DFT results

Calculations on tetragonal La4MnFe3Si4 (lanthanum manganese iron silicide) in #115 (under biaxial strain of +4.5% in the (110) plane) with PBEsol yield a volume per atom of 20.7 Å³ per atom. With LDA, we obtain for trigonal CdNiO2 (cadmium nickel oxide) in #156 (lattice fixed to that of CdZnO2) an average electron speed at the Fermi level of 1.672 10⁵ m/s and a largest atomic spin magnetic moment of 1.432 μ_B.